DFT results

Cd2Zn2S3Te (space group R3m) by DFT-PBEsol => E_form -0.6 eV atom⁻¹
tetragonal SrCu2GeO4 (space group I-42m) by hybrid DFT (HSE06) (remark: doubtful: it includes the strain energy of another functional's geometry) => E_form -1.6 eV atom⁻¹
orthorhombic CaSiOSe2 (space group P212121) by hybrid DFT (HSE06) => E_form -1.9 eV atom⁻¹
Al3B4N6As (space group R3m) by hybrid DFT (HSE06) (remark: doubtful: it includes the strain energy of another functional's geometry) => E_form -0.8 eV atom⁻¹
orthorhombic Al5GaP5As (space group Pmm2) by SevenNet-l3i5 (machine-learned potential) => E_form -0.6 eV atom⁻¹
Sr3ZnTaNbO9 (space group P3m1) by DFT (r2SCAN) => E_form -3.1 eV atom⁻¹
tetragonal Au2AgZn (space group P4/mmm) by GAM => E_form -0.1 eV atom⁻¹
tetragonal ordered IrGe0.5Si0.5 (space group P4/nmm) by rSCAN (remark: doubtful: it includes the strain energy of another functional's geometry) => E_form -0.3 eV atom⁻¹
cubic BaYPd4 (space group F-43m) by PET-OMAD-S (machine-learned potential) => E_form -0.6 eV atom⁻¹
orthorhombic V2Mn3Al (space group Cmmm) by DFT-PBEsol (remark: doubtful) => E_form -0.3 eV atom⁻¹
trigonal ordered Pb2ZnSe2.5Te0.5 (space group P-3m1) by PET-OMat-S (machine-learned potential) => E_form -0.4 eV atom⁻¹
tetragonal MgPd5AlGa (space group I4mm) by hybrid DFT (HSE06) (remark: doubtful: it includes the strain energy of another functional's geometry) => E_form -0.9 eV atom⁻¹
orthorhombic ordered W0.25Mo0.75O2 (space group Immm) by DFT-PBEsol => E_form -2.0 eV atom⁻¹
rhombohedral CoCr2SnO6 (space group R3) by BEEF-vdW (remark: doubtful: it includes the strain energy of another functional's geometry) => E_form -1.6 eV atom⁻¹
GaB2As2Sb (space group Imm2) by DFT (LDA) (remark: doubtful: it includes the strain energy of another functional's geometry) => E_form 0.2 eV atom⁻¹
orthorhombic RuRhNiCo (space group Cmm2) by r2SCAN-L (remark: doubtful: it includes the strain energy of another functional's geometry) => E_form 0.3 eV atom⁻¹
InAl4AsPSb3 (space group Cm) by hybrid DFT (HSE06) (remark: doubtful: it includes the strain energy of another functional's geometry) => E_form -0.4 eV atom⁻¹
Sr2C3 (space group Pnnm) by DFT-PBEsol => E_form 0.0 eV atom⁻¹
orthorhombic HfNiSi2 (space group Cmcm) by DFT-PBEsol => E_form -0.7 eV atom⁻¹
trigonal CoIr3Ge2 (space group P3m1) by PET-OMat-S (machine-learned potential) => E_form -0.1 eV atom⁻¹
hexagonal YRu3B2 (space group P6/mmm) by DFT (LDA) (remark: doubtful: it includes the strain energy of another functional's geometry) => E_form -0.5 eV atom⁻¹
tetragonal Cr8Ru (space group I4/mmm) by RPA@r2SCAN => E_form 0.1 eV atom⁻¹
triclinic Bi4Ta2O11 (space group P-1) by DFT (r2SCAN) => E_form -2.1 eV atom⁻¹
monoclinic Ca2CuF8 (space group C2/m) by AM05 (remark: doubtful: it includes the strain energy of another functional's geometry) => E_form -2.7 eV atom⁻¹
triclinic AgAu3In (space group P-1) by DFT (r2SCAN) (remark: doubtful: it includes the strain energy of another functional's geometry) => E_form -0.1 eV atom⁻¹
tetragonal Hf3TaTi4 (space group P4/mmm) by MACE-MPA-0 (machine-learned potential) => E_form 0.1 eV atom⁻¹
LuPtC2 (space group P4/nmm) by r2SCAN+rVV10 => E_form -0.2 eV atom⁻¹
rhombohedral GaB4NP4 (space group R3m) by SCAN+rVV10 => E_form -0.2 eV atom⁻¹
triclinic C10H6S2 (space group P-1) by r2SCAN+D3(BJ)-ATM => E_form 0.0 eV atom⁻¹
trigonal Hf2NbS3Te3 (space group P3m1) by DFT (LDA) (remark: doubtful: it includes the strain energy of another functional's geometry) => E_form -1.1 eV atom⁻¹
orthorhombic Al2In2NPAs2 (space group Amm2) by hybrid DFT (HSE06) (remark: doubtful: it includes the strain energy of another functional's geometry) => E_form -0.4 eV atom⁻¹
trigonal NbMoSi2C4 (space group P3m1) by RPA@r2SCAN => E_form 0.2 eV atom⁻¹